| Compound | Space group | System | Functional | Remark | Result |
|---|---|---|---|---|---|
| 4H-silicon carbide | - | point defect S(C), 4H phase, 1×10^20 cm^-3 neutral defects on hexagonal C sites, average over crystal directions | PBEsol (partly with r²SCAN force constants) + T-matrix and Boltzmann transport | the same calculation in r2SCAN missed its lab check; from a small supercell, whose images affect the defect strongly | κ_ph at 300 K for a 20 nm phonon-boundary scattering length 23.9 W/m-K; κ_ph at 300 K for a 100 nm phonon-boundary scattering length 50.7 W/m-K; κ_ph at 300 K for a 1000 nm phonon-boundary scattering length 102 W/m-K |
| β-gallium(III) oxide | - | point defect Nb(Ga), octahedral Ga site, +2 charge state, phonon-carrier scattering neglected, defect concentration 1×10²⁰ cm⁻³, lattice parameters b < c < a | r²SCAN + T-matrix and Boltzmann transport | this method missed its lab check on dopants that give free carriers; the defect's scattering is probably a little low | κ_ph (∥ a, 300 K) 12.0 W/m-K; lattice contribution to the thermal conductivity along [010] at 300 K 18.3 W/m-K; phonon thermal conductivity normal to the (001) plane at 300 K 15.2 W/m-K |
| AlAs (aluminum arsenide) | - | point defect Ga(Al), charge state q = 0 | PBEsol (partly with r²SCAN force constants) + T-matrix and Boltzmann transport | the same calculation in r2SCAN missed its lab check | lattice contribution to the thermal conductivity at 300 K with 1 × 10¹⁷ defects per cm³ 70.5 W/m-K; phonon thermal conductivity at 300 K and a defect density of 1 × 10¹⁸ cm⁻³ 70.1 W/m-K; lattice thermal conductivity κ_l (300 K, 1e19 defects/cm³) 66.8 W/m-K; lattice thermal conductivity κ_L (300 K, 1e20 defects/cm³) 49.2 W/m-K; 300 K lattice thermal conductivity at a defect density of 1E21 cm-3 22.5 W/m-K |
| β-silicon nitride | No. 176 | point defect Ge(Si), defect charge -2, off-center Ge resembling an interstitial next to a vacancy, scattering by free carriers excluded, mean over crystal directions | PBEsol (partly with r²SCAN force constants) + T-matrix and Boltzmann transport | the same calculation in r2SCAN missed its lab check on dopants that give free carriers; the defect's scattering is probably a little low; may not be converged in the phonon mesh; this method makes the pure crystal's conductivity far too high | lattice contribution to the thermal conductivity at 300 K with 1 × 10¹⁷ defects per cm³ 162 W/m-K; phonon thermal conductivity at 300 K and a defect density of 1 × 10¹⁸ cm⁻³ 158 W/m-K; lattice thermal conductivity κ_l (300 K, 1e19 defects/cm³) 129 W/m-K; lattice thermal conductivity κ_L (300 K, 1e20 defects/cm³) 65.3 W/m-K |
| c-boron nitride | - | point defect C(B), q = +1, defect density 1×10²⁰ cm⁻³, without phonon-carrier scattering | PBEsol (partly with r²SCAN force constants) + T-matrix and Boltzmann transport | the same calculation in r2SCAN missed its lab check on dopants that give free carriers; the defect's scattering is probably a little low | κ_L (300 K, defect IFC perturbation only) 819 W/m-K |
| zinc-blende InP | F-43m | La on In's site, neutral | HSE06 (partly with r²SCAN force constants) + T-matrix and Boltzmann transport | the same calculation in r2SCAN missed its lab check; from a small supercell, whose images affect the defect strongly | lattice contribution to the thermal conductivity at 300 K with 1 × 10¹⁷ defects per cm³ 70.0 W/m-K; phonon thermal conductivity at 300 K and a defect density of 1 × 10¹⁸ cm⁻³ 61.2 W/m-K; lattice thermal conductivity κ_l (300 K, 1e19 defects/cm³) 42.4 W/m-K; lattice thermal conductivity κ_L (300 K, 1e20 defects/cm³) 23.5 W/m-K; 300 K lattice thermal conductivity at a defect density of 1E21 cm-3 9.72 W/m-K |
| alpha-aluminum oxide | - | point defect In(Al), defect charge q = 0, orientation-averaged | r²SCAN + T-matrix and Boltzmann transport | this method missed its lab check | lattice contribution to the thermal conductivity at 300 K with 1 × 10¹⁷ defects per cm³ 39.5 W/m-K; phonon thermal conductivity at 300 K and a defect density of 1 × 10¹⁸ cm⁻³ 39.3 W/m-K; lattice thermal conductivity κ_l (300 K, 1e19 defects/cm³) 37.4 W/m-K; lattice thermal conductivity κ_L (300 K, 1e20 defects/cm³) 29.1 W/m-K; 300 K lattice thermal conductivity at a defect density of 1E21 cm-3 14.6 W/m-K |
| Si (silicon) | - | vanadium in an interstitial position, charge state +2, 3 unpaired electrons, free-carrier scattering neglected, defect concentration 1 × 10²⁰ cm⁻³ | PBEsol (partly with r²SCAN force constants) + T-matrix and Boltzmann transport | the same calculation in r2SCAN missed its lab check on dopants that give free carriers; leaves out scattering by the defect's spin or reorientation | κ_ph at 300 K for a 20 nm phonon-boundary scattering length 11.9 W/m-K; κ_ph at 300 K for a 100 nm phonon-boundary scattering length 23.5 W/m-K; κ_ph at 300 K for a 1000 nm phonon-boundary scattering length 42.4 W/m-K |
| GaAs (gallium arsenide) | - | point defect C(Ga), q = +1, defect density 1×10²⁰ cm⁻³, without phonon-carrier scattering | HSE06 (partly with r²SCAN force constants) + T-matrix and Boltzmann transport | the same calculation in r2SCAN missed its lab check on dopants that give free carriers; the defect's scattering is probably a little low | κ_ph at 300 K for a 20 nm phonon-boundary scattering length 5.79 W/m-K; κ_ph at 300 K for a 100 nm phonon-boundary scattering length 11.8 W/m-K; κ_ph at 300 K for a 1000 nm phonon-boundary scattering length 21.8 W/m-K |
| MgO (magnesium oxide) | - | point defect Zr(Mg), q = +2, defect density 1×10²⁰ cm⁻³, without phonon-carrier scattering | r²SCAN + T-matrix and Boltzmann transport | this method missed its lab check on dopants that give free carriers; the defect's scattering is probably a little low | κ_ph at 300 K for a 20 nm phonon-boundary scattering length 15.8 W/m-K; κ_ph at 300 K for a 100 nm phonon-boundary scattering length 23.9 W/m-K; κ_ph at 300 K for a 1000 nm phonon-boundary scattering length 31.7 W/m-K |
| GaN (gallium nitride) | - | point defect Ba(Ga), defect charge -1, conc. 1E20 cm-3, w/o free-carrier scattering, directional avg. | PBEsol (partly with r²SCAN force constants) + T-matrix and Boltzmann transport | the same calculation in r2SCAN missed its lab check on dopants that give free carriers; the defect's scattering is probably a little low; from a small supercell, whose images affect the defect strongly | κ_ph at 300 K for a 20 nm phonon-boundary scattering length 15.0 W/m-K; κ_ph at 300 K for a 100 nm phonon-boundary scattering length 30.5 W/m-K; κ_ph at 300 K for a 1000 nm phonon-boundary scattering length 48.1 W/m-K |
| zinc blende aluminum phosphide | - | point defect In(Al), with 1 × 10²⁰ cm⁻³ of charge-neutral defects | r²SCAN + T-matrix and Boltzmann transport | this method missed its lab check | lattice thermal conductivity at 300 K with defect scattering from the mass difference only 47.5 W/m-K; κ_L (300 K, defect IFC perturbation only) 90.8 W/m-K |
| ZnInGaO4 (indium gallium zinc oxide) | No. 160 | point defect Mg(In), ordered approximant, 1e20 defects/cc, each with charge -1, excl. free-carrier scattering, directional avg. | PBEsol (partly with r²SCAN force constants) + T-matrix and Boltzmann transport | the same calculation in r2SCAN missed its lab check on dopants that give free carriers; the real, disordered material conducts heat much less well | lattice thermal conductivity at 300 K with defect scattering from the mass difference only 21.6 W/m-K |
| GaP (gallium phosphide) | - | point defect Zn(i), q = +2, defect density 1×10²⁰ cm⁻³, without phonon-carrier scattering | r²SCAN + T-matrix and Boltzmann transport | this method missed its lab check on dopants that give free carriers; the defect's scattering is probably a little low | κ_ph at 300 K for a 20 nm phonon-boundary scattering length 5.70 W/m-K; κ_ph at 300 K for a 100 nm phonon-boundary scattering length 11.5 W/m-K; κ_ph at 300 K for a 1000 nm phonon-boundary scattering length 21.6 W/m-K |
| zinc blende GeSi | No. 216 | point defect Ga(Si), ordered cell, defect charge -1, defect density 1e20 cm⁻³, scattering by free carriers not included | HSE06 (partly with r²SCAN force constants) + T-matrix and Boltzmann transport | the same calculation in r2SCAN missed its lab check on dopants that give free carriers; the real, disordered material conducts heat much less well | κ_ph at 300 K for a 20 nm phonon-boundary scattering length 8.92 W/m-K; κ_ph at 300 K for a 100 nm phonon-boundary scattering length 20.2 W/m-K; κ_ph at 300 K for a 1000 nm phonon-boundary scattering length 40.8 W/m-K |
| m-hafnia | - | point defect Fe(i), q = +3, S = 3/2, without phonon–carrier scattering, orientational average | HSE06 (partly with r²SCAN force constants) + T-matrix and Boltzmann transport | the same calculation in r2SCAN missed its lab check on dopants that give free carriers; the defect's scattering is probably a little low; leaves out scattering by the defect's spin or reorientation; the host's anharmonic force constants fit less well than usual | lattice contribution to the thermal conductivity at 300 K with 1 × 10¹⁷ defects per cm³ 13.1 W/m-K; phonon thermal conductivity at 300 K and a defect density of 1 × 10¹⁸ cm⁻³ 13.0 W/m-K; lattice thermal conductivity κ_l (300 K, 1e19 defects/cm³) 12.6 W/m-K; lattice thermal conductivity κ_L (300 K, 1e20 defects/cm³) 10.3 W/m-K; 300 K lattice thermal conductivity at a defect density of 1E21 cm-3 5.38 W/m-K |
| AlN (aluminum nitride) | - | point defect Li(Al), defect conc. 1E20/cm³, zero charge, 2 unpaired e⁻, directional avg. | PBEsol (partly with r²SCAN force constants) + T-matrix and Boltzmann transport | the same calculation in r2SCAN missed its lab check; leaves out scattering by the defect's spin or reorientation; the change in the bonds probably reaches beyond the atoms calculated; rough, as its electronic state depends on the k-points; sensitive to a small gap between the defect's levels | κ_ph at 300 K for a 20 nm phonon-boundary scattering length 25.5 W/m-K; κ_ph at 300 K for a 100 nm phonon-boundary scattering length 49.2 W/m-K; κ_ph at 300 K for a 1000 nm phonon-boundary scattering length 81.2 W/m-K |
| tetragonal rutile tin dioxide | - | point defect Al(Sn), defect charge -1, conc. 1E20 cm-3, w/o free-carrier scattering, directional avg. | HSE06 (partly with r²SCAN force constants) + T-matrix and Boltzmann transport | the same calculation in r2SCAN missed its lab check on dopants that give free carriers; the defect's scattering is probably a little low | κ_ph at 300 K for a 20 nm phonon-boundary scattering length 10.8 W/m-K; κ_ph at 300 K for a 100 nm phonon-boundary scattering length 19.7 W/m-K; κ_ph at 300 K for a 1000 nm phonon-boundary scattering length 30.9 W/m-K |
| ZnO (zinc oxide) | - | point defect H(i), q = +1, defect density 1×10²⁰ cm⁻³, without phonon-carrier scattering | HSE06 (partly with r²SCAN force constants) + T-matrix and Boltzmann transport | the same calculation in r2SCAN missed its lab check on dopants that give free carriers; the defect's scattering is probably a little low; rough, as an atom is too loosely held to be harmonic | κ_L (⊥ c, 300 K) 31.6 W/m-K; c-axis lattice thermal conductivity κ_L at 300 K 31.4 W/m-K |
| cubic boron arsenide | - | point defect N(i), defects of charge +1, ignoring scattering from mobile carriers | PBEsol (partly with r²SCAN force constants) + T-matrix and Boltzmann transport | the same calculation in r2SCAN missed its lab check on dopants that give free carriers; from a small supercell, whose images affect the defect strongly; rough, as an atom is too loosely held to be harmonic; rough, as its distortion may be an artifact of one k-point | lattice contribution to the thermal conductivity at 300 K with 1 × 10¹⁷ defects per cm³ 1230 W/m-K; phonon thermal conductivity at 300 K and a defect density of 1 × 10¹⁸ cm⁻³ 1060 W/m-K; lattice thermal conductivity κ_l (300 K, 1e19 defects/cm³) 506 W/m-K; lattice thermal conductivity κ_L (300 K, 1e20 defects/cm³) 134 W/m-K; 300 K lattice thermal conductivity at a defect density of 1E21 cm-3 40.8 W/m-K |
| C (carbon) | No. 227 | point defect I(C), q = +1, defect density 1×10²⁰ cm⁻³, without phonon-carrier scattering | HSE06 (partly with r²SCAN force constants) + T-matrix and Boltzmann transport | the same calculation in r2SCAN missed its lab check on dopants that give free carriers; from a small supercell, whose images affect the defect strongly; the force constants are rough | lattice thermal conductivity at 300 K with defect scattering from the mass difference only 558 W/m-K; κ_L (300 K, defect IFC perturbation only) 529 W/m-K |
| bixbyite indium(III) oxide | - | point defect Ti(In), In position of site symmetry C2, defect charge +1, defect density 1E20/cm³, electron-phonon scattering not included | r²SCAN + T-matrix and Boltzmann transport | this method missed its lab check on dopants that give free carriers; the defect's scattering is probably a little low | κ_ph at 300 K for a 20 nm phonon-boundary scattering length 3.59 W/m-K; κ_ph at 300 K for a 100 nm phonon-boundary scattering length 5.99 W/m-K; κ_ph at 300 K for a 1000 nm phonon-boundary scattering length 10.1 W/m-K |